First-principles data

r2SCAN run on InGaZnO4 in a low-density amorphous state at 5.53 g/cm³, O atom (bonded to 1 In, 1 Ga and 1 Zn; 2.65 Å from the defect) at an O vacancy (charge 0; the missing O was bonded to 2 In, 1 Ga and 1 Zn; nearest metals Zn at 1.5 Å, Ga at 1.6 Å, In at 2.3 Å, In at 2.6 Å and Zn at 3.8 Å) (remark: not checked against measurements; a learned potential made the glass; with the core hole its sign may differ) finished: O 1s XPS binding energy shift (initial-state approximation) referenced to the mean of all O sites in the defect-free film = -0.20 eV, initial-state ΔBE(O 1s) vs. the same atom without the defect = 0.00 eV
r2SCAN run on h-BN-like bulk Al0.75Sc0.25N (layers kept flat) with 6.25% of the cations replaced by Ca and 2.08% of the N atoms removed for charge compensation, stress-free, one quasi-random Al33Sc12Ca3N47 cell (remark: not checked against measurements) finished: ΔE relative to wurtzite = 92.3 meV per formula unit